Compound, System, Theory, Remark, Lower bound on log10(r_uptake on W(110) / r_uptake on SiO₂) at 150 °C, Lower bound on log10(r_uptake on W(110) / r_uptake on SiO₂) at 250 °C, Lower bound on log10(r_uptake on W(110) / r_uptake on SiO₂) at 350 °C, "Maximum log10 ratio of uptake rates, W(110) over SiO₂, at 150 °C (upper bound)", "Maximum log10 ratio of uptake rates, W(110) over SiO₂, at 250 °C (upper bound)", "Maximum log10 ratio of uptake rates, W(110) over SiO₂, at 350 °C (upper bound)"
bare W(110) versus amorphous SiO2 with 4.1 OH per nm², "initial uptake of tricarbonyl(1,3-cyclohexadiene)ruthenium with no inhibitor, precursor at 10 Pa", transition-state theory on rev-vdW-DF2//r2SCAN+rVV10 (no better than guessing on published processes), "this method missed its lab check on sticking probabilities; first steps on ideal surfaces, not a film's selectivity; one patch of a glass that a learned potential made; the limits are for a further step that takes 1 s or no time; the slab has a lower form; this approach missed its lab check on selectivity; uptake on SiO2 may be too low; uptake on W(110) may be too high", 5.1, 5.2, 5.3, 14.5, 14.6, 12.9